DFT results

rhombohedral CsRbBr₂F₁₂ [R-3m] by vdW-DF (remark: doubtful: it includes the strain energy of another functional's geometry) → energy of mixing from CsBrF6 and RbBrF6 in the R-3m structure 1.058 meV/atom